DFT results

According to DFT-HSE06, the Li_Ga-S_N associate in GaN (gallium nitride) (remark: shallow levels aren't counted) has a highest thermodynamically stable charge state of 1 e and a minimum stable defect charge q of -1 e. According to r²SCAN with HSE06 band edges, Zn on Mg's site in K2MgH4 (I4/mmm) (in equilibrium with the phases into which the crystal would decompose) has a charge-state +2 formation energy (E_F at the VB maximum) of -1.57 eV, a charge-state 0 formation energy (E_F at the VB maximum) of 1.47 eV, a charge-state -1 formation energy (E_F at the VB maximum) of 6.09 eV and a charge-state -2 formation energy (E_F at the VB maximum) of 10.70 eV. At the r²SCAN+rVV10 with HSE06 band edges level, Li_Mg in Cu2MgSiTe4 (I-42m, No. 121) shows an acceptor ionization energy (0/-1) of 0.07 eV and an acceptor level (0/-1) below E_c of 1.49 eV. According to r²SCAN+rVV10, RbTaOCl4 (C2, No. 5) has a formation energy per atom of -2.19 eV/atom. According to r²SCAN+rVV10 with HSE06 band edges, N on Te's site in Sc3GaTe6 (Cmc21) (site 8b at 0.16 0.04 0.3, in the growth that favours it most) has a formation energy with the Fermi level at midgap of 1.55 eV. At the r²SCAN+rVV10 with HSE06 band edges level, Sb_Ge in GeSb2Te4 (GST124) (R3m, No. 160) (in the growth that favours it most) (remark: further charges may be stable) shows a formation energy with the Fermi level at midgap of 0.24 eV. At the DFT-r2SCAN level, the (010) surface of BaVS3 (Cmc21) (ending in S over Ba) shows a mean in-plane tensile surface stress of 0.4 N/m. At the DFT-r2SCAN level, the P_Si-V_Si associate in zinc-blende SiGe (F-43m, No. 216) (an ordered alloy) (remark: P_Si–v_Si can rearrange into a lower defect; P_Si(+1) can rearrange into a lower defect) shows an association energy for P_Si^{+1} + V_Si^{-1} -> (P_Si-V_Si)^{0} (isolated defects minus complex) of 0.43 eV. At the DFT-r2SCAN level, LaScRh2Ga2(0001) surface (P-3m1, No. 164) (La termination above Ga and, on the other side, Ga termination above Rh) shows an average surface energy of the two slab faces of 1.32 J/m2 and a mean tensile surface stress averaged over in-plane directions of 0.2 N/m. According to r²SCAN+rVV10 with HSE06 band edges, H_i in ZnTe (zinc telluride) (P63mc, No. 186) (in the growth that favours it most) has a charge-state +1 formation energy (E_F at the VB maximum) of 1.33 eV and a charge-state -1 formation energy (E_F at the VB maximum) of 3.25 eV. According to DFT-r2SCAN, C15 CaPd2(111) surface (Fd-3m, No. 227) (Ca termination above 3 Pd) has an electron work function of 2.15 eV. According to r²SCAN+U, a statistically disordered mixed crystal of Ca0.9Sr0.1Ni4O8 (R-3m, No. 166) has a mixing enthalpy ΔH_mix of 1.2 meV per atom, an interaction parameter Ω of 0.172 eV per shared site, a spin magnetisation per atom of 0.00 Bohr magnetons per atom, a calculated density of 4.34 g/cm^3 and a relative excess volume V^E/V_Vegard of 0.0 %. According to DFT-r2SCAN, BaAg2CuV2O8 (P-1) has a formation energy per atom of -1.99 eV/atom. At the r²SCAN+rVV10 with HSE06 band edges level, Zn_Al in defect chalcopyrite zinc aluminum telluride (site 2b at 0 0 0.5) shows an acceptor ionization energy (0/-1) of 0.09 eV and an acceptor level (0/-1) below E_c of 2.35 eV. According to DFT-r2SCAN, Sm3Ru(001) surface (Pnma, No. 62) (Ru termination above Sm) has a change in distance of the outermost Ru atoms from the slab midplane on relaxation of -0.59 angstrom. According to DFT-HSE06, Sr_Ag in AgMg2GaS4 (I-42m, No. 121) has a donor level (+1/0) above E_v of 3.20 eV and a donor ionization energy (+1/0) of 0.06 eV. At the DFT-r2SCAN level, RuSbAs(010) surface (Pmn21, No. 31) (Sb termination above Ru, from the bulk band edges) shows an electron affinity of 4.86 eV. According to r²SCAN+rVV10, a statistically disordered mixed crystal of HgTe0.114S0.886 (F-43m, No. 216) has a V/N of 26.5 Å³ per atom. At the r²SCAN with HSE06 band edges level, Ga_P in Ca3Ga2P4 (C2/c, No. 15) (site 8f at 0.11 0.33 0.48) shows a double acceptor level (-1/-2) above E_v of 1.14 eV and a double acceptor level (-1/-2) below E_c of 0.54 eV. According to DFT-r2SCAN, Y3Ni2Ge3(010) surface (Cmcm, No. 63) (2 Y termination above 2 Ge) has a change in distance of the outermost Y atoms from the slab midplane on relaxation of -0.06 angstrom. According to DFT-r2SCAN, NaPt3B(0001) surface (P6/mmm, No. 191) (a half-occupied layer of Na termination above 3 Pt) has an electron work function of 3.97 eV. According to DFT-HSE06, N migration by the interstitial mechanism in TiO2 (I41/amd) (anatase, charge -1) has an E_mig within the (0 0 1) plane of 2.24 eV. According to DFT-HSE06, Ba3TiO5(101) surface (I4/mcm, No. 140) (a half-occupied layer of O termination above O and Ba, from the bulk band edges) has an electron affinity of 0.79 eV. At the DFT-r2SCAN level, Y2Co3Ni(10-11) surface (R-3m, No. 166) (a half-occupied layer of Co termination above Y) shows an electron work function of 2.80 eV.